Compound  Case  Method  Remark  Co 2p3/2 binding energy (referenced to the Fermi level, calibrated to one measured line) [eV]
clean Co(0001)  surface Co atom (bonded to 9 Co, and to N of the adsorbate; 0.2 Å above the adsorbate-free surface's top heavy atom; one of 2 alike) beside the adsorbed product of the step SiMe3* → SiMe2* + Me* (earlier: SiMe3(NMe2) dissociates at its bond to NMe2), coverage 1.19 per nm²  PBEsol ΔSCF on r²SCAN+rVV10 geometries  its lab check passed, but had no case like this; its calibration, in a metal, may not carry over; the product may have lower forms; about the mean of a spin-split line  778.24